Computed values

compound; space group; case; method; remark; result
tetragonal Pt₂CdZn; P4/mmm, tetragonal; monocrystalline with (100) top facet, current flow along [010], zero surface specularity; r²SCAN + a Boltzmann size-effect model; "not checked against measurements; its bulk resistivity comes from a calculation that missed its lab check"; "ρ(295 K) of a square wire, w = h = 5 nm 36.3 μΩ cm; ρ(295 K) of a square wire, w = h = 10 nm 20.4 μΩ cm; ρ(295 K) of a square wire, w = h = 20 nm 12.1 μΩ cm"
amorphous hydrogenated silicon carbonitride (a-SiCN:H) containing 39 at.% hydrogen (Si₃₆N₂₂C₂₈H₅₄ model); -; reaction Si-H + CH3OH → Si-OCH3 + H2 of one molecule with one Si-H bond, at one 1.5 Å bond picked for a low transition state, with the attacked Si bonded to 2 H, 1 N and 1 C, and the leaving H to 1 Si, in the product; r²SCAN+rVV10; the glass is a bond-switching model; "net atomic charge on the attacked Si (Bader) 2.94 e; partial charge (Bader) on the molecule's O -1.38 e"
the gas-phase reaction Ge(iBu)4 → GeH(iBu)3 + Me2C=CH2; -; -; transition-state theory on ωB97M(2)//PBE0-D3(BJ); not checked against measurements; "lg(k∞/s⁻¹) at T = 200 °C -25.7; lg(k∞/s⁻¹) at T = 300 °C -18.7; lg(k∞/s⁻¹) at T = 400 °C -13.8"
amorphous 3:1:2 indium-gallium-zinc oxide; -; "In atom (with a share of the trapped electrons; neighbours O at 2.22, 2.30, 2.31 and 2.42 Å; nearest metal Ga at 2.57 Å; 2.07 Å from the defect) at an O vacancy holding one H (charge -1; as H on metal; the missing O was bonded to 2 In, 1 Ga and 1 Zn; nearest metals Ga at 1.9 Å, Zn at 1.9 Å, In at 2.1 Å, In at 2.3 Å and In at 3.7 Å)"; r²SCAN ΔSCF; "not checked against measurements; a learned potential made the glass; metals trap two of the electrons, and in HSE06 such forms are almost never as stable as charge +1; without the cell's charged background, about 0.2 eV higher per unit of positive charge"; XPS chemical shift ΔEb of the In 3d level relative to its mean in the defect-free film 0.14 eV
amorphous InGaZnO4 of low density (5.53 g/cm³); -; "O atom (of a hydroxyl; neighbours In at 2.19 Å (which has 6 O), In at 2.20 Å (6 O); H at 0.965 Å; 0.97 Å from the defect) at interstitial H (charge +1; as a hydroxyl; nearest metals In at 2.7 Å, In at 2.7 Å, Ga at 2.9 Å, In at 3.6 Å and Ga at 4.0 Å)"; DFT-r2SCAN; "such values missed their lab check; a learned potential made the glass; the sign means little, as η is near 1"; "¹⁷O QCC (C_Q) -6.31 MHz; electric field gradient asymmetry parameter 0.90"
the gas-phase dissociation AlF(OH)2 → Al(OH)2 + F; -; -; ωB97M-V//ωB97X-D3(BJ); not checked against measurements; dissociation energy at 0 K 6.78 eV
the aqueous oxidation of the Ge-Si bond of Ge(OSiH3)2(SiH3)-SiH3 (a cluster model of SiGe under its native oxide) by H2O2; -; 3 further explicit waters, etchant at 1 mol/L, multistep oxidation; ωB97M-V/SMD//B3LYP-D4; "this method missed its lab check; the change with temperature is unreliable; ωB97M-V's barriers for Ge and SiGe are far above those from measured etch rates"; "Gibbs energy of activation at 80 °C taken as the largest increase from the reactants or any preceding minimum 105.6 kJ/mol; log10 k (Eyring, per bond, k in s⁻¹, 80 °C, 1 M etchant) -2.8"
the reaction CH3CH2C(O)CHCCHCHCH* + O* → CH3CHC(O)CHCCHCHCH* + OH* on Ru(0001); -; -; harmonic transition-state theory on optB88-vdW//rev-vdW-DF2; "the same calculation in rev-vdW-DF2 missed its lab check on barriers; the barrier may be too low, as DFT didn't follow the whole path"; "log10(kf/s⁻¹) at 200 °C, per site at unit coverages 2.0; log10(kf/s⁻¹) at 300 °C, per site at unit coverages 3.9; log10(kf/s⁻¹) at 400 °C, per site at unit coverages 5.2; log10 kb (s⁻¹ per site, unit coverages) at 300 °C 5.7"
bare Mo(110) slab; -; "reaction Mo-[C5H13O2Si]* + MoO2Cl2 → Mo-MoOCl2(O[C5H13O2Si])* at a full inhibitor layer of trimethoxy(propyl)silane (bound by Si(nPr)(OMe)3 → SiC5H13O2* + CH2O* + ½ H2; 2.0 per nm²), lateral cell area: 1.54 nm²"; r²SCAN+rVV10; -; "QTAIM charge of the reacting Si atom at the transition state 2.00 e; QTAIM charge of the reacting O atom at the transition state -1.01 e"
amorphous SiO₂ with a surface OH density of 4.1 nm⁻²; -; "gain peak (mostly the antisymmetric deformation of CH3 bonded to N; the lower in wavenumber of 2 such) in the infrared difference spectrum (after less before, reacting groups only, field normal to the surface, 20 cm-1 line width) of the step O-H* + SiMe2(NMe2)2 → O-SiMe(NMe2)2* + CH4, lateral cell size 1.5 nm²"; r²SCAN+rVV10; "such values missed their lab check in r2SCAN+rVV10; one small patch, and a learned potential made the glass; the product may have lower forms"; harmonic frequency ω 1477 cm^-1
unsupported (001) nanosheet comprising 6 cationic layers of orthorhombic Pca21-HfO₂; -; polar axis: c, cell: 1×2 (52 Å²), adsorbates per cell: 2 OH⁻ on the positive face and 2 H⁺ on the negative, doping per cell: 1 Si_Hf, dopant position: outermost cation layer of the negative face; one-shot HSE06 on r²SCAN+rVV10 orbitals and geometries; "not checked against measurements; includes a lasting rearrangement of the host"; Si substitution energy referenced to α-cristobalite (taken up) and monoclinic HfO₂ (given off) -0.831 eV per Si
β-Si₃N₄; P6₃/m, hexagonal; Tiᵢ, spin-1 center in the +2 charge state, symmetry close to S₆; r²SCAN on HSE06 geometries; -; "N↑ − N↓ summed over all N atoms 0.15 electrons; N↑ − N↓ summed over all Si atoms 0.10 electrons; N↑ − N↓ summed over all Ti atoms 1.75 electrons"
amorphous In-Ga-Zn oxide (In:Ga:Zn = 1:1:4); -; "Zn atom (neighbours O at 1.90, 1.94 and 2.07 Å; nearest metal Zn at 2.76 Å; 1.7 Å from the defect) at an O vacancy (charge +1; the missing O was bonded to 1 In and 3 Zn; nearest metals Zn at 1.7 Å, Zn at 1.7 Å, Zn at 1.9 Å, In at 2.4 Å and Ga at 3.6 Å)"; LAK on r²SCAN geometries; "a learned potential made the glass; this form is never the stable one in HSE06"; "s-projected atomic spin population (PAW sphere) 0.012 electrons; np↑ − np↓ within the atomic PAW sphere 0.028 electrons; local d spin magnetization in the PAW sphere 0.021 electrons"
cubic Au; Fm3̄m, cubic; Pt replacing Au at the peak of the γ-surface path for a 1/6[112̄] displacement on (111); RPBE on r²SCAN geometries; not checked against measurements; "ΔE_seg (site adjacent to the fault plane, nearest position, negative = segregation favored) 0.054 eV; segregation energy at the lowest-energy site near the fault (negative = bound) 0.004 eV"
thermal AB-cycle ALD of NiSi (A = Ni(PF₃)₄, B = Si₃H₈) on Ni/Si-terminated NiSi(111); -; doses: 10 Pa for 2 s then 100 Pa for 10 s, with 5 s purges; a mean-field microkinetic model on RPBE//rev-vdW-DF2 (worse than guessing on published processes); "this model missed its lab check; no growth of NiSi; that may be false, as this functional puts deposition too far uphill; not yet steady"; "net Ni growth per cycle at 100 °C 0.00 atoms/nm²; net Si growth per cycle at 100 °C 0.00 atoms/nm²; net Ni growth per cycle at 200 °C 0.00 atoms/nm²; net Si growth per cycle at 200 °C 0.00 atoms/nm²"
amorphous HfO2 with 6.7 OH per nm²; -; full inhibitor layer of butylphosphonic acid (bound by BuPO3H2 + OH* → PC4H10O3* + H2O), 1.19 nm² cell, 3.3 molecules per nm²; r²SCAN+rVV10; "one patch of a glass that a learned potential made; sensitive to the site; some protons have moved"; "average length of the O–Hf bonds anchoring the molecules to the surface 2.19 Å; mean qB of the largest adsorbed fragment of each molecule -0.74 e; Δμz of the cell relative to the uninhibited surface, with z along the outward normal and positive meaning positive end outward -0.09 e Å"
amorphous In-Zn oxide (In:Zn = 1:1); -; "Zn atom (bonded to 4 O; 3.70 Å from the defect) at an O vacancy holding two H (charge +2; as one H on metal and a hydroxyl; the missing O was bonded to 2 In and 1 Zn; nearest metals Zn at 1.9 Å, In at 2.0 Å, In at 2.3 Å, In at 3.2 Å and In at 3.4 Å)"; LAK on r²SCAN geometries; "such values missed their lab check; a learned potential made the glass"; ⁶⁷Zn NQCC (C_Q) 31.4 MHz
interstitial O in amorphous In2O3; -; at a site where it rests at charge 0 as a peroxide ion, with O bonded to In at 2.16 Å, In at 2.22 Å, and O bonded to In at 2.11 Å, In at 2.33 Å, In at 2.53 Å; DD-PBE0; "a learned potential made the glass; not checked against measurements, and a related check on crystals missed; a single hole may be bound too weakly; one site in one model"; "trap depth Ec − Et (1-/0) 0.21 eV; trap depth Ec − Et (2-/1-) 0.93 eV; trap level Et − Ev (1-/0) 2.45 eV; trap level Et − Ev (2-/1-) 1.73 eV"
amorphous In-Ga-Zn oxide (In:Ga:Zn = 4:2:3); -; nearest metal to an H on metal at an O vacancy holding one H (charge +1); HSE06 ΔSCF on r²SCAN geometries; "not checked against measurements; a learned potential made the glass; some sites include a lasting rearrangement of the glass"; "1σ spread of the Ga 2p core-level binding-energy shift over 7 sites where that atom is Ga 0.14 eV; 1σ spread of the Zn 2p core-level binding-energy shift over 4 sites where that atom is Zn 0.07 eV"
wurtzite GaN; -; Tiᵢ; DFT-HSE06; "a lower state may be missing; less sure for a partly filled d or f shell; the host's gap may be too narrow; this method missed its lab check"; "trap level Et − Ev (3+/4+) 0.63 eV; trap depth Ec − Et (3+/4+) 2.58 eV; trap level Et − Ev (2+/3+) 1.89 eV; trap depth Ec − Et (2+/3+) 1.33 eV; trap level Et − Ev (1+/2+) 3.17 eV; trap depth Ec − Et (1+/2+) 0.05 eV"
clean (111) surface of germanium in its 2×2 adatom reconstruction; -; "reaction SiH3CH3(g) → SiH2CH3* + H* (dissociative adsorption; SiH2CH3 goes to the Ge rest atom and H to the Ge adatom) at an adatom and the nearest rest atom (bare Ge and bare Ge), 1.66 nm² slab cell"; RPBE//r²SCAN+rVV10; "r2SCAN+rVV10 missed its lab check on barriers; a lower path may exist"; "activation barrier from the adsorbed state 0.99 eV; ETS − E(separated reactants) 1.14 eV; reverse barrier 1.32 eV; ΔE‡_overall, largest rise from any state to a subsequent one 1.14 eV"
amorphous In-Ga-Zn oxide (In:Ga:Zn = 2:1:2); -; "O atom (neighbours Zn at 1.99 Å (which has 4 O), Zn at 1.99 Å (4 O), In at 2.16 Å (5 O), In at 2.26 Å (6 O); 2.7 Å from the defect) at interstitial H (charge 0; as H on metal; nearest metals Zn at 1.7 Å, In at 2.0 Å, Zn at 3.1 Å, In at 3.2 Å and Ga at 3.3 Å)"; LAK on r²SCAN geometries; "a learned potential made the glass; the structure isn't a minimum in HSE06; this form is never the stable one in HSE06"; "s-projected atomic spin population (PAW sphere) 0.003 electrons; np↑ − np↓ within the atomic PAW sphere 0.076 electrons"
3C-SiC; F-43m; Ru on Si's site; DFT-HSE06; -; full width at half maximum of the emission band at room temperature for electron capture at charge +1 0.36 eV
one Hf atom on free-standing graphene with a Stone-Wales defect; -; -; RPBE on r²SCAN+rVV10 geometries; not checked against measurements; out-of-plane migration barrier through the layer from the landing site 3.34 eV